Computed values

According to r2SCAN on HSE06 geometries, the $\mathrm{C_{O}}$-$\mathrm{Sc_{Hf}}$ complex in baddeleyite-type HfO$_{2}$ (charge +2, spin 1/2, on the O site with 3 Hf at a mean 2.08 Å, about C1 symmetry, nucleus: O with 1 C at 1.37 Å, 1 Hf at 2.17 Å and 1 Sc at 2.24 Å, 1.37 Å from the atom with the most spin) has a ¹⁷O C$_{Q}$ of -7.48 MHz and a spin-up minus spin-down electron count in the atom's Voronoi cell of 0.120 electrons.